Simulation summary

CsFeInF6 (C2) / r2SCAN+U / mean Bader charge (Cs) 0.95 e / mean Bader charge (Fe) 1.60 e / mean Bader charge (In) 2.18 e / mean Bader charge (F) -0.79 e
La$_{2}$TcPt$_{3}$Si$_{4}$ (P-4m2, no. 115) / r²SCAN / mean Bader charge (La) 1.62 e / mean Bader charge (Tc) -0.44 e / mean Bader charge (Pt) -1.75 e / mean Bader charge (Si) 0.61 e